FeCoNi3 (110) surface (No. 63), t_film = 13.8 Å
functional: GGA-PBEsol
density of states N(E) averaged over approximately E_F ± 0.2 eV: 1.034 states/eV per atom
DOS spin polarization near E_F: -69.29 %
largest local magnetic moment (spin contribution): 2.878 μ_B

Pt5Pd4 (001) surface (No. 71), t_film = 17.5 Å
functional: r²SCAN
density of states N(E) averaged over approximately E_F ± 0.2 eV: 1.831 states/eV per atom

Ti4VIr3 (100) surface (No. 139), t_film = 4.3 Å
functional: r2SCAN+SOC
remark: doubtful
density of states N(E) averaged over approximately E_F ± 0.2 eV: 0.854 states/eV per atom
largest local magnetic moment (spin contribution): 2.493 μ_B
largest orbital moment magnitude on any atom: 0.020 μ_B

Fe5B2 (Cmmm)
functional: r²SCAN
density of states N(E) averaged over approximately E_F ± 0.2 eV: 0.359 states/eV per atom
DOS spin polarization near E_F: -1.53 %
largest local magnetic moment (spin contribution): 2.857 μ_B